DFT results

Task: estimate the optB88-vdW//rev-vdW-DF2 result for the reaction CC(O)O* → CO2* + C* on Ir(100) (remark: the same calculation in rev-vdW-DF2 missed its lab check).
Answer: activation energy from the adsorbed reactant 0.59 eV

Q: What does HSE06 give for the complex formed by a native N interstitial and B replacing Al in w-AlN (charge +2, spin 1/2, about Cs symmetry, nucleus: N with 2 N at 1.40 to 1.41 Å and 1 B at 1.45 Å, part of the defect and with the most spin)?
A: The isotropic ¹⁴N hfcc is 39.7 MHz, the dipolar hyperfine coupling T of ¹⁴N (A∥ = A_iso + 2T) is 35.0 MHz, the ¹⁴N NQCC is 4.06 MHz, the asymmetry parameter of the electric-field-gradient (EFG) tensor is 0.08, the local spin population from Voronoi analysis is 0.558 electrons and the s-orbital spin population in the atom's PAW sphere is 0.022 electrons.

Task: estimate the r2SCAN ΔSCF on r2SCAN+rVV10 geometries result for a surface Mo atom (bonded to H and 10 Mo, and to C of the adsorbate; level with the adsorbate-free surface's top heavy atom; one of 2 alike) beside reacted NiCp2 (split into C10H9Ni (on Mo) and H (on Mo)) on bare Mo(110) (coverage 0.89 per nm²) (remark: its lab check passed, but had no case like this; other products may be lower).
Answer: Mo 3d5/2 BE (vs. E_F, one-point calibration to experiment) 227.70 eV, Mo 3d5/2 binding energy shift relative to the substrate peak -0.19 eV, initial-state term of ΔE_B(Mo 3d5/2) relative to the substrate line -0.12 eV and screening component of the substrate-referenced molybdenum 3d5/2 binding-energy shift -0.07 eV

Task: estimate the r2SCAN ΔSCF result for the complex formed by F replacing O and Al replacing Si in Hf1 O4 Si1 (space group I4_1/amd, No. 141) (charge 0, atom: F with 1 Al at 1.76 Å and 2 Hf at 2.18 to 2.43 Å, part of the defect) (remark: such values missed their lab check, which had only other elements).
Answer: ΔE_B(F 1s) relative to F_O (q = +1) -1.15 eV, initial-state contribution to the F 1s core-level shift relative to substitutional F on the O site in charge state +1 -1.16 eV and core-hole screening contribution to the F 1s binding-energy shift with respect to substitutional F_O with charge +1 0.01 eV